| compound | symmetry | case | theory | remark | result |
|---|---|---|---|---|---|
| rhombohedral BaNiGe<sub>2</sub> | R-3m | - | r2SCAN meta-GGA | - | average DOS within approximately ±0.2 eV of the Fermi level 0.398 states/eV per atom; ⟨v<sub>F</sub>⟩ 5.538 10⁵ m/s |
| CoPdNi2 | I-4m2 | (100) surface, 3.6 Å film | DFT (PBEsol) | - | average DOS within approximately ±0.2 eV of the Fermi level 1.555 states/eV per atom; spin polarization near E<sub>F</sub> -74.48 %; largest local spin magnetic moment μ<sub>spin</sub> 2.014 μ_B |
| Sc3Ru2PdIn3 | P-62m | - | r²SCAN+SOC | - | average DOS within approximately ±0.2 eV of the Fermi level 0.753 states/eV per atom |
| tetragonal ScHfZn<sub>2</sub> | P4/mmm | (110) face, 9.2 Å film | optB88-vdW | - | average DOS within approximately ±0.2 eV of the Fermi level 0.961 states/eV per atom |
| orthorhombic Ti<sub>5</sub>Te | Cmmm | (100) face, 6.0 Å film | r²SCAN+SOC | - | average DOS within approximately ±0.2 eV of the Fermi level 1.302 states/eV per atom |
| monoclinic NbPtS<sub>2</sub>Se<sub>2</sub> | Pm | - | r²SCAN+D3(BJ)+SOC | - | average DOS within approximately ±0.2 eV of the Fermi level 0.507 states/eV per atom |
| monoclinic YPd<sub>2</sub>Au<sub>8</sub> | C2/m | (100) face, 21.6 Å film | DFT (PBEsol) | - | average DOS within approximately ±0.2 eV of the Fermi level 0.392 states/eV per atom |
| Ti5Ru4Rh | P4/mmm | (110) surface, 8.6 Å film | r²SCAN+rVV10 | - | average DOS within approximately ±0.2 eV of the Fermi level 0.642 states/eV per atom |
| orthorhombic TiMoAl<sub>2</sub> | Imm2 | (010) face, 12.6 Å film | HSE03 | - | average DOS within approximately ±0.2 eV of the Fermi level 0.542 states/eV per atom |
| YGeBi | Cmcm | (001) surface, 12.4 Å film | vdW-DF-cx | - | average DOS within approximately ±0.2 eV of the Fermi level 0.503 states/eV per atom |
| BaAgSi | - | (11-20) slab, about 11 Å thick (on the ordered crystal's own axes), with Zn for the outermost Ag | vdW-DF3-opt1 | - | average DOS within approximately ±0.2 eV of the Fermi level 0.579 states/eV per atom |
| monoclinic CoCr<sub>2</sub>Se<sub>4</sub> | C2/m | (001) face, 5.4 Å film | r2SCAN meta-GGA | - | average DOS within approximately ±0.2 eV of the Fermi level 0.459 states/eV per atom |
| tetragonal Ti<sub>2</sub>TaFe | P4/mmm | (110) face, 6.3 Å film | r2SCAN meta-GGA | - | average DOS within approximately ±0.2 eV of the Fermi level 0.798 states/eV per atom |
| orthorhombic La<sub>2</sub>Au | Pnma | (001) face, 4.7 Å film | SG4 | - | average DOS within approximately ±0.2 eV of the Fermi level 1.816 states/eV per atom |
| trigonal Ru<sub>3</sub>Co<sub>2</sub>Ni | P3m1 | (11-20) face, 5.3 Å film | DFT-LDA | - | average DOS within approximately ±0.2 eV of the Fermi level 1.442 states/eV per atom; spin polarization near E<sub>F</sub> -28.73 %; largest local spin magnetic moment μ<sub>spin</sub> 1.818 μ_B |
| BaIrSnGe | P4/nmm | (100) surface, 6.3 Å film | r2SCAN meta-GGA | doubtful | average DOS within approximately ±0.2 eV of the Fermi level 0.493 states/eV per atom |
| tetragonal Y<sub>5</sub>Sc<sub>4</sub>Rh<sub>4</sub> | I4/m | (101) face, 11.8 Å film | DFT (PBEsol) | - | average DOS within approximately ±0.2 eV of the Fermi level 0.968 states/eV per atom |
| tetragonal KRh<sub>2</sub>P<sub>2</sub> | I4/mmm | (101) face, 11.1 Å film | r²SCAN+SOC | - | average DOS within approximately ±0.2 eV of the Fermi level 0.457 states/eV per atom |
| rhombohedral V<sub>6</sub>Au | R-3 | - | AM05 | - | average DOS within approximately ±0.2 eV of the Fermi level 0.967 states/eV per atom |
| monoclinic Cr<sub>2</sub>Hf<sub>2</sub>C<sub>3</sub> | C2/m | (001) face, 4.8 Å film | r2SCAN meta-GGA | - | average DOS within approximately ±0.2 eV of the Fermi level 0.504 states/eV per atom; spin polarization near E<sub>F</sub> 33.40 %; largest local spin magnetic moment μ<sub>spin</sub> 2.501 μ_B |
| Sc<sub>3</sub>RuPt<sub>2</sub> | - | (10-10) slab, about 12 Å thick ({211} on the underlying cubic axes), with Ir for the outermost Pt | r2SCAN meta-GGA | doubtful | average DOS within approximately ±0.2 eV of the Fermi level 0.590 states/eV per atom |
| rhombohedral Sc<sub>2</sub>AsSe | R-3m | (11-20) face, 9.5 Å film | DFT (PBEsol) | - | average DOS within approximately ±0.2 eV of the Fermi level 0.483 states/eV per atom |
| hexagonal Y<sub>3</sub>Rh<sub>2</sub>PdIn<sub>3</sub> | P-62m | - | r2SCAN meta-GGA | - | average DOS within approximately ±0.2 eV of the Fermi level 0.637 states/eV per atom |
| Ga-III | I4/mmm | (110) surface, 6.0 Å film | DFT (PBEsol) | doubtful | average DOS within approximately ±0.2 eV of the Fermi level 0.441 states/eV per atom |